Computed values

Ge diffusion along the coincidence interface of Rh(111) with Al-terminated α-Al2O3(0001), matched at 3:1 surface cells, rotated by 30°, Al2O3 strained by -2.2% and -2.2%; DFT (PBEsol) (remark: the same calculation in r2SCAN missed its lab check; an idealized interface; the cell's two interfaces act on each other across the thin layer); Ge_Rh–V_Rh pair migration barrier along [1̄01] 1.36 eV; Ge_Rh–V_Rh pair migration barrier along [12̄1] 1.36 eV